First-principles data

At the DD-PBE0 on HSE06 geometries level, a vacancy of Al in wurtzite AlN [P63mc] (charge -2, spin 1/2, about Cs symmetry, nucleus: Al with 4 N at 1.88 to 1.90 Å, 4.62 Å from the atom with the most spin, mean of 2 alike) (remark: the sign means little, as η is near 1) shows an e²qQ/h of ²⁷Al of 2.02 MHz.
At the PBEsol on HSE06 geometries level, Cu(i) in sapphire (Al2O3) (charge +3, spin 1, about S6 symmetry, nucleus: Al with 6 O at 1.81 to 2.12 Å, 3.73 Å from the atom with the most spin, mean of 6 alike) shows an e²qQ/h of ²⁷Al of 3.87 MHz and a ∫(ρ↑ − ρ↓) dV over the atom's Voronoi cell of 0.003 electrons.